Computed values

Al–N bond-breaking step in the wet etching of AlN (modeled by the Al(OH)₂(H₂O)-NHAl(OH)₂(H₂O) cluster) by CH3COOH(aq), with 3 extra explicit water molecules and 1 M etchant, route where the new group first attaches to the metal by ωB97M-V/SMD//B3LYP-D4 (remark: this method missed its lab check; the metal has fewer neighbors than in many solids, so may react far more easily than its film; the metal may hold too few waters; ωB97M-V's barriers on metals are below measured ones; forms with a further bridge, which can be much lower, were left out) → gas-phase electronic part of the Gibbs energy barrier at 25 °C 47.7 kJ/mol, continuum solvation part of the Gibbs energy barrier at 25 °C 9.7 kJ/mol, zero-point part of the Gibbs energy barrier at 25 °C -8.5 kJ/mol, thermal enthalpy part of the Gibbs energy barrier at 25 °C -2.1 kJ/mol, entropic (-TΔS) part of the Gibbs energy barrier at 25 °C 4.2 kJ/mol
bare monoclinic HfO2(-111), Cl atom (bonded to Ti, and to Hf of the surface; one of 3 alike) of intact adsorbed TiCl4, coverage 0.76 per nm² by HSE06 ΔSCF on r²SCAN+rVV10 geometries (remark: not checked against measurements) → core-level Cl 2p3/2 binding-energy shift (relative to Cl bonded to Ti in gaseous TiCl4) -1.75 eV
aq. reaction producing HF + Si(OH)₄ from H₂O + SiF(OH)₃, 1 mol dm⁻³ in pure water, undissociated forms, no explicit solvent by ωB97M-V/SMD//B3LYP-D4 (remark: checked against only a few measurements; the continuum hydrates HF too weakly) → Gibbs energy of reaction at 25 °C 34.2 kJ/mol, electronic energy of reaction 40.0 kJ/mol
an isolated pair of neutral K and Ti atoms, lowest electronic state found, spin-unrestricted by scalar-relativistic CCSD(T) (remark: unlike r2SCAN's) → net number of unpaired spins (0.3 Å apart) 1
CH₃N(C)CHCH₂N(CH₂)CH₂ on Al/Co-terminated CoAl(110) by rev-vdW-DF2 → shortest bond from adsorbate C to surface Co 1.78 Å, shortest bond from adsorbate C to surface Al 2.40 Å, shortest bond from adsorbate N to surface Al 1.96 Å, longest C-N bond length within the adsorbate 1.50 Å, C-C bond length within the adsorbate 1.53 Å
ReAl₆ [Cmcm], randomly distributed substitutional Al on Re sites, 6.1 defects per 100 lattice sites, i.e. 43% of the Re sublattice by r²SCAN on PBEsol geometries (remark: the perfect host distorts too) → rough share of the projected density of states at the Fermi level (on Al) 60 %, rough share of the projected density of states at the Fermi level (on Re) 40 %
α-Al2O3 [R-3c], C on O's site next to interstitial H, charge +1 by r²SCAN (remark: such values missed their lab check) → initial-state O 1s binding-energy shift from the perfect crystal (one atom 1.8 Å from the defect's centre) 2.03 eV, initial-state O 1s binding-energy shift from the perfect crystal (mean over 2 atoms 2.3 Å from the defect's centre) 0.24 eV, initial-state O 1s binding-energy shift from the perfect crystal (one atom 2.5 Å from the defect's centre) 0.38 eV, initial-state O 1s binding-energy shift from the perfect crystal (one atom 2.7 Å from the defect's centre, the lower in value of 2 sorts there) 0.24 eV, initial-state O 1s binding-energy shift from the perfect crystal (one atom 2.7 Å from the defect's centre, the higher in value of 2 sorts there) 0.44 eV, initial-state O 1s binding-energy shift from the perfect crystal (one atom 2.8 Å from the defect's centre) 0.37 eV
gas-phase dissociative ionization e⁻ + AlMe3(AsH3) → AlMe2(AsH3)⁺ + CH3 + 2 e⁻ by ωB97M-V//ωB97X-D3(BJ) (remark: not checked against measurements) → thermochemical threshold energy at 0 K 8.83 eV